Simulation summary

compound; symmetry; case; theory; remark; result
HfSiO4; I41/amd; Ti on Hf's site next to a vacancy of O, charge 0; DFT-r2SCAN; the vacancy's electrons may be shared out unevenly; "average Bader charge of 2 O atoms 1.9 Å from the defect center -1.46 e; Bader charge of one Si atom 1.9 Å from the defect center 2.03 e; average Bader charge of 2 O atoms 2.1 Å from the defect center -1.45 e; Bader charge of one Hf atom 2.7 Å from the defect center 2.64 e; Bader charge of one O atom 2.9 Å from the defect center -1.44 e; average Bader charge of 2 O atoms 3.1 Å from the defect center -1.45 e"
monoclinic ZrO₂; P2₁/c, monoclinic; F at the O position paired with Ga at the Zr position, 0 charge state, on the oxygen site with 3 zirconium neighbors between 2.05 and 2.16 Å; DFT-r2SCAN; -; "average Bader charge of 2 O atoms 2.1 Å from the defect center -1.29 e; average Bader charge of 2 O atoms 2.4 Å from the defect center -1.33 e; Bader charge of one O atom 2.6 Å from the defect center -1.34 e; Bader charge of one Zr atom 3.0 Å from the defect center 2.67 e; Bader charge of one O atom 3.1 Å from the defect center -1.35 e; Bader charge of one Zr atom 3.2 Å from the defect center 2.68 e"
HfZrO₄; Pc, monoclinic; Sr at the Hf position paired with Y at the Hf position, polar orthorhombic phase, Hf and Zr in alternate (001) planes, charge -1, atom: O with 1 O at 1.49 Å, 1 Zr at 2.14 Å, 1 Y at 2.24 Å and 1 Sr at 2.48 Å, 2.2 Å from the defect; DFT-r2SCAN; -; "ground-state q_Bader(O) -0.74 e; Δq_Bader(O) relative to the pristine bulk 0.58 e"
Ir(111), with a quarter layer of O in fcc hollows (2×2); -; O atom (bonded to W) of intact adsorbed WOCl4, coverage 0.98 per nm²; r2SCAN on r2SCAN+rVV10 geometries; "partly dissociated, with a bond stretched by over 18%; at best metastable, as a reacted form is lower; a bond of the surface opens"; "Bader atomic charge q(O) in the electronic ground state -0.76 e; final-state partial charge on O from Bader analysis, including the charge of the core hole -0.54 e; ΔN_Bader of the adsorbate (core-hole state minus ground state, overestimates charge transfer) 0.78"